r2SCAN meta-GGA run on ruthenium iridium silicide (RuIr2Si6) (#164) finished: near-Fermi-level density of states (DOS, window half-width ≈ 0.2 eV) = 0.443 states/eV per atom
DFT (PBE) run on ordered Zr0.25Ti0.75Si (#47) finished: near-Fermi-level density of states (DOS, window half-width ≈ 0.2 eV) = 0.575 states/eV per atom